First-principles data

Calculations on a vacant gallium site paired with a hydrogen interstitial defect in zinc-blende GaAs (#216) (charge 0, spin 1, about Cs symmetry, nucleus: As with 4 Ga at 2.45 to 2.47 Å, 4.06 Å from the atom with the most spin, mean of 2 alike) with hybrid DFT (HSE06) (remark: the ground state is unsure; the isotropic part lacks core polarization; in a test radical the isotropic part was over 25% off the all-electron value) yield an arsenic-75 hyperfine tensor eigenvalue with the smallest absolute value of -1.21 MHz, an intermediate-magnitude principal value of the ⁷⁵As hyperfine tensor of -1.70 MHz and a ⁷⁵As A-tensor principal value A3 (ordered by increasing magnitude) of 26.9 MHz.